DFT results

Compound & Space group & Case & experiment & Theory & Refractive index at 589 nm with excitons \\
\hline
trigonal AlSnO3 & P-31m & - & - & HSE06+BSE & 2.086 \\
tetragonal Sr2Br3Cl & P-4m2 & - & - & HSE06+BSE & 1.980 \\
hexagonal cesium magnesium bromide (CsMgBr3) & P63/mmc & - & - & HSE06+BSE & 1.918 \\
AlBN2 & Pc & +1.5% uniaxial strain along [001], other dimensions held & - & G0W0+BSE & 2.235 \\
cubic strontium chloride & - & - & refractive index 1.6 & HSE06+BSE & 1.858 \\
6H-SiC & P63mc & - & refractive index 2.7 (6H) & HSE06+BSE & 2.660 \\
rhombohedral Ga4AlBN6 & R3 & P = 4 GPa & - & HSE06+BSE & 2.377 \\
Sr3CaO4 & Pm-3m & -1% uniaxial strain along [001] & - & HSE06+BSE & 2.041 \\
rhombohedral strontium hafnate (SrHfO3) & R-3 & - & - & HSE06+BSE & 2.005 \\
MgZnO2 & P4/mmm & -3% uniaxial strain along [110] & - & HSE06+BSE & 2.025 \\
rhombohedral magnesium bromide (MgBr2) & R-3m & using the MgCl2 cell parameters & - & HSE06+BSE & 2.155 \\
tetragonal Sr2ScO3Cl & P4/nmm & - & - & HSE06+BSE & 2.022 \\
cubic KTl2AlF6 & Fm-3m & - & - & HSE06+BSE & 1.830 \\
cubic MgY2O4 & Fd-3m & - & - & HSE06+BSE & 1.979 \\
monoclinic CaGe4O9 & C2 & +1% (010) biaxial strain, out-of-plane dimension fixed & - & HSE06+BSE & 1.881 \\
tetragonal NaLiAl2Te4 & I-4 & - & - & HSE06+BSE & 2.777 \\
Mg2SSe & R-3m & - & - & HSE06+BSE & 2.646 \\
orthorhombic Ge2N2O & Cmc21 & ε_[010] = +2%, uniaxial & Ge2N2O (phase not stated): refractive index 1.8 (film, GeO2 layer nitrided by long ammonia anneal) & HSE06+BSE & 2.082 \\
cubic RaTiO3 & Pm-3m & - & - & HSE06+BSE & 2.776 \\
cubic HfPtSi & F-43m & ε_[001] = +1%, uniaxial & - & HSE06+BSE & 4.538 \\
Be3N2 & P63/mmc & -1.2% biaxial strain in the (0001) plane & - & HSE06+BSE & 2.208 \\
rhombohedral Na2TaBiO6 & R3 & - & - & HSE06+BSE & 2.474 \\
BeS & P63/mmc & - & - & HSE06+BSE & 3.124 \\
orthorhombic AlB2N3 & Imm2 & biaxially strained by +2% in the (010) plane & - & HSE06+BSE & 2.216 \\